Calculations on CaMg5Al2 (#12) with PET-OMat-S (machine-learned potential) yield an atomic volume of 23 Å3/atom.

Calculations on InGaSe2 (C2/m) with MACE-MPA-0+D3(BJ) (machine-learned potential) yield an atomic volume of 28 Å3/atom.

With r2SCAN meta-GGA, we obtain for Ba2PdS (Imma) an atomic volume of 34 Å3/atom.

With SevenNet-0 (machine-learned potential), we obtain for In3GaP3Sb (Amm2) an atomic volume of 27 Å3/atom.